First-principles data

the in-layer B interstitial defect in free-standing ML 2H-WS$_{2}$ was studied in DFT-HSE06 (remark: the same atoms are lower as another defect; such sites, shapes and spins missed their lab check), where its net spin magnetic moment (q = -1) equals 0.0 Bohr magnetons, its shortest B–W bond length, charge state -1 equals 2.09 Å and its Q$_{B}$(B) at q = -1 equals 0.19 e.
a vacant O site near the interface of orthorhombic-phase Hf$_{0.5}$Zr$_{0.5}$O$_{2}$(100) on amorphous SiO$_{2}$ (0.7 Å into the amorphous SiO2 from interface 2, at a site bonded to 1 Hf + 1 Si) was studied in DFT-HSE06 (remark: one site in one model), where its net spin magnetic moment in charge state +2 equals 0.00 Bohr magnetons and its shortest interatomic distance across the vacant site, Si-Hf, for charge state q = +2 equals 4.97 Å.